Computed values

Q: What does r²SCAN give for a Zn atom (with a share of the trapped electrons; neighbours O at 1.96, 2.21 and 2.31 Å; nearest metal Zn at 2.53 Å; 1.57 Å from the defect) at an O vacancy holding one H (charge -1; as H on metal; the missing O was bonded to 2 Ga and 2 Zn; nearest metals Zn at 1.3 Å, Zn at 1.6 Å, Ga at 2.3 Å, In at 2.8 Å and Ga at 3.2 Å) in melt-quenched amorphous InGaZnO₄ (quench rate 3 K/ps) (remark: such values missed their lab check; a learned potential made the glass; it may ionize in a larger cell; metals trap two of the electrons, and in HSE06 such forms are almost never as stable as charge +1)?
A: The ⁶⁷Zn quadrupolar coupling constant C_Q is -29.3 MHz and the quadrupole asymmetry parameter η is 0.21.